Simulation summary

formula; space group; case; method; remark; result
Mg3CdZn4O8; P3m1; neutral Zn-on-Mg antisite (site 2 of 3), 48-atom cell, from the pure elements; HSE06; doubtful: it includes the strain energy of another functional's geometry; energy of formation 2.30 eV
CdZnO2; Cmc21; -; r2SCAN+D3(BJ); -; V/N 12.8 Å^3/atom
MgHg2S3; Imm2; -; r2SCAN; -; V/N 24.8 Å^3/atom
LiNbO3-type ZnGeO3; R3c; Nb substituting for Ge, 1 in 8; optPBE-vdW; -; "net spin magnetic moment per cell 0.921 μ_B; largest local magnetic moment (spin contribution) 0.547 μ_B"
Al7As3Sb4; R3m; neutral Sb-on-As antisite (site 2 of 3), 42-atom cell; HSE06; -; "calculated maximum bandgap in the neighbourhood of the Fermi energy 1.129 eV; calculated energy separation between the highest filled and lowest empty states 1.129 eV"
LiZnCl3; Cmc21; Cu substituting for Zn, 1 in 6; r2SCAN+D3(BJ); -; energy of substitution 2.41 eV
Hf3RhCo2; P4/mmm; -; N12; -; magnetization M 0.22 μ_B/atom
RbCaCl3; I4/mcm; (100) surface, 3.7 Å film; r2SCAN; -; conduction band minimum below the vacuum level 1.78 eV
Co3NiCu2; P-6m2; (11-20) face, 6.2 Å film; EAM (force field); -; γ_surf 2.02 J/m²
Cd2SnSiAs4; I-42m; -; r2SCAN; -; "cell parameter a 5.832 Å; unit cell dimension c 12.27 Å"
Mg4Ag5Zn; P4/mmm; (110) face, 6.9 Å film; r2SCAN; -; "mean nearest-neighbour distance 2.789 Å; distance between the top and bottom atomic planes of the slab 4.882 Å; min. internuclear distance 2.735 Å"
U3Ga5; Cmmm; -; PET-OMat-S (machine-learned potential); -; bulk modulus B0 82 GPa
Zr2InN; Cmcm; -; PET-OMAD-S (machine-learned potential); -; lowest Γ-point phonon frequency excluding acoustic modes (imaginary reported as negative) 59.32 cm-1
VPd2Cu; -; (110) film, about 8 Å thick, with Li for the outermost Cu; HSE06; -; density of states N(E) averaged over approximately EF ± 0.2 eV 0.677 states/eV per atom
Cs2NaScH6; Fm-3m; -; WC; -; V/N 17.5 Å^3/atom
AgMnO2; C2/m; (100) surface, 10.7 Å film; r2SCAN; not the ground state; ionization energy 4.95 eV